First-principles data

According to HSE06 ΔSCF on r2SCAN+rVV10 geometries, a C atom (in C2H7AlN; bonded to 2 H, C and Al) of the adsorbed product of the step O-AlEt2* + NH3 → O-AlEt(NH2)* + C2H6 (earlier: AlEt3 monomer binds at O-H and loses Et as C2H6) on OH-terminated α-cristobalite SiO₂(101) bearing 4.9 single Si–OH groups per square nanometer (adsorbed at a surface density of 0.61 × 10¹⁴ per cm²) (remark: not checked against measurements; the product may have lower forms) has a core-level C 1s binding-energy shift (relative to C bonded to 2 H, C and Al in gaseous AlEt3) of -0.36 eV.